Computed values

formula & symmetry & system & functional & remark & result \\
\hline
rhombohedral BaTiO₃ & - & [0001]–[112̄0] shear strain: +1.5% & PBE & - & energy difference ΔE with respect to the unstrained lattice 0.322 meV per atom; shearing stress 0.502 GPa \\
Ruddlesden–Popper Li₂SrNb₂O₇ & I4/mmm, #139 & +1% biaxial strain parallel to (001) & PET-OMat-S (machine-learned potential) & - & energy difference ΔE with respect to the unstrained lattice 2.293 meV per atom; half-trace of the in-plane stress tensor (compression negative) 2.949 GPa \\
SnPbGe₂ & R3m, #160 & -0.5% [0001] uniaxial strain & MACE-MPA-0 (machine-learned potential) & - & energy difference ΔE with respect to the unstrained lattice 0.124 meV per atom; uniaxial stress (+ tensile, − compressive) -0.261 GPa \\
wurtzite MgTe & P63mc & +2.4% biaxial strain in the (11-20) plane & PBE & - & energy difference ΔE with respect to the unstrained lattice 6.572 meV per atom; half-trace of the in-plane stress tensor (compression negative) 1.299 GPa \\
Ba₂SnTiO₆ & P4mm, #99 & [001]–[100] shear strain: +1.5% & rigid-ion Morse (force field) & doubtful & energy difference ΔE with respect to the unstrained lattice 1.053 meV per atom; shearing stress 1.677 GPa \\
Ga₃PAs₂ & Cm, #8 & +1% [010] uniaxial strain & PBE & - & energy difference ΔE with respect to the unstrained lattice 0.784 meV per atom; uniaxial stress (+ tensile, − compressive) 1.098 GPa \\
Mg₂PtPd & Fm3̄m, #225 & -0.5% [111] uniaxial strain & SevenNet-l3i5 (machine-learned potential) & - & energy difference ΔE with respect to the unstrained lattice 0.141 meV per atom; uniaxial stress (+ tensile, − compressive) -0.572 GPa \\
TiW₃ & P2/m, #10 & +1.5% uniaxial deformation along [001], cell otherwise fixed & EAM (force field) & - & energy difference ΔE with respect to the unstrained lattice 4.322 meV per atom; uniaxial stress (+ tensile, − compressive) 5.579 GPa \\
cubic Cs3Sb & Fm-3m & -3% uniaxial strain along [110] & PBE & - & energy difference ΔE with respect to the unstrained lattice 1.458 meV per atom; uniaxial stress (+ tensile, − compressive) -0.293 GPa \\
FePtPdNi & Pmmm, #47 & +2.4% biaxial strain parallel to (010) & PET-OMat-S (machine-learned potential) & - & energy difference ΔE with respect to the unstrained lattice 9.945 meV per atom; half-trace of the in-plane stress tensor (compression negative) 4.673 GPa \\
Ga₅AlPAs₅ & P3m1, #156 & +0.5% [11̄00] uniaxial strain & SevenNet-0 (machine-learned potential) & - & energy difference ΔE with respect to the unstrained lattice 0.138 meV per atom; uniaxial stress (+ tensile, − compressive) 0.381 GPa \\
SnGeO₄ & Pmn2₁, #31 & +4.5% [100] uniaxial strain & PBEsol & doubtful & energy difference ΔE with respect to the unstrained lattice 18.99 meV per atom \\
Mg₃ZnTe₄ & P4̄3m, #215 & +1% biaxial strain parallel to (111) & PET-OMat-S+D3(BJ) (machine-learned potential) & - & energy difference ΔE with respect to the unstrained lattice 1.386 meV per atom; half-trace of the in-plane stress tensor (compression negative) 0.679 GPa \\
In₂AlN₃ & Cmc2₁, #36 & -3% [010] uniaxial strain & RPBE & - & energy difference ΔE with respect to the unstrained lattice 7.222 meV per atom; uniaxial stress (+ tensile, − compressive) -5.242 GPa \\
Ga₂SeS & - & two-dimensional crystal, in-plane strain: -1%, biaxial & PBE & - & energy difference ΔE with respect to the unstrained lattice 1.903 meV per atom; average in-plane stress (tensile positive) -0.972 N/m \\
Mg₃ZnS₄ & C2/m, #12 & -1.2% biaxial strain parallel to (010) & PET-OMat-S (machine-learned potential) & - & energy difference ΔE with respect to the unstrained lattice 2.620 meV per atom; half-trace of the in-plane stress tensor (compression negative) -1.987 GPa \\
PtS2 & P-3m1 & +1% biaxial strain in the (0001) plane & PBE+D3(BJ) & - & energy difference ΔE with respect to the unstrained lattice 2.536 meV per atom; half-trace of the in-plane stress tensor (compression negative) 2.381 GPa \\
Na2SO & P31m & +2% biaxial strain in the (0001) plane & PBE & - & energy difference ΔE with respect to the unstrained lattice 2.602 meV per atom; half-trace of the in-plane stress tensor (compression negative) 1.228 GPa \\
Mg4ZrSnO8 & P2/m & +4.5% biaxial strain in the (001) plane, other dimensions held & PBEsol & - & energy difference ΔE with respect to the unstrained lattice 41.15 meV per atom; half-trace of the in-plane stress tensor (compression negative) 11.84 GPa \\
CuSn4 & Ccce & +1% biaxial strain in the (001) plane & RPBE & - & energy difference ΔE with respect to the unstrained lattice 1.326 meV per atom; half-trace of the in-plane stress tensor (compression negative) 0.757 GPa \\
InGaSeTe & P6̄m2, #187 & (0001) biaxial strain, ε_∥ = +1%, ε_⊥ = 0 & PET-OMat-S+D3(BJ) (machine-learned potential) & - & energy difference ΔE with respect to the unstrained lattice 1.593 meV per atom; half-trace of the in-plane stress tensor (compression negative) 0.828 GPa \\
Cs₂PdF₆ & Fm3̄m, #225 & +2% [111] uniaxial strain & PET-OMAD-S (machine-learned potential) & - & energy difference ΔE with respect to the unstrained lattice 0.477 meV per atom; uniaxial stress (+ tensile, − compressive) 0.373 GPa \\
GeSi₅N₈ & I4̄, #82 & -2% [110] uniaxial strain & GFN1-xTB (tight binding) & - & energy difference ΔE with respect to the unstrained lattice 3.669 meV per atom; uniaxial stress (+ tensile, − compressive) -5.450 GPa \\
InGaNAs & Pmm2, #25 & -2% biaxial strain parallel to (100) & PBEsol & doubtful & energy difference ΔE with respect to the unstrained lattice 6.380 meV per atom \\